With PBEsol, we obtain for η2-AlCu (C2/m) (+2.25% biaxial strain in the (001) plane) a DOS within ~0.2 eV of E_F of 0.213 states/eV per atom and a direction-averaged in-plane stress σ_ip (positive for tension) of 4.993 GPa.

With MGGAC, we obtain for WNiCoCu (F-43m, cubic) (lattice parameters set to WRhCoCu values) (remark: doubtful) a DOS within ~0.2 eV of E_F of 0.306 states/eV per atom and a largest local magnetic moment (spin contribution) of 1.671 μB.

With r2SCAN+rVV10, we obtain for MoW2Se3Te3 (P3m1, trigonal) a DOS within ~0.2 eV of E_F of 0.337 states/eV per atom.

Calculations on Co3Cu (P-6m2) (-1.6% biaxial strain in the (0001) plane) with LDA yield a DOS within ~0.2 eV of E_F of 1.014 states/eV per atom, an average Fermi velocity of 2.747 10⁵ m/s, a DOS spin polarization near E_F of -58.91 % and a largest local magnetic moment (spin contribution) of 1.540 μB.

Calculations on Hf5Bi4 (I4/m, tetragonal) ((001) biaxial strain, ε_∥ = +1.6%, ε_⊥ = 0) with r2SCAN+rVV10 yield a DOS within ~0.2 eV of E_F of 0.885 states/eV per atom.

Calculations on Bi-IV (Cmce) (+1.5% uniaxial strain along [001]) with PBEsol yield a DOS within ~0.2 eV of E_F of 0.572 states/eV per atom and a tension-positive uniaxial stress of 0.825 GPa.

Calculations on HfV2C2 (R-3m, rhombohedral) (+3% strain applied along the [11-20] axis) with MVS yield a DOS within ~0.2 eV of E_F of 0.403 states/eV per atom.

With OFR2, we obtain for SbTeSe3 (P21/m) (at 6 GPa) a DOS within ~0.2 eV of E_F of 0.179 states/eV per atom.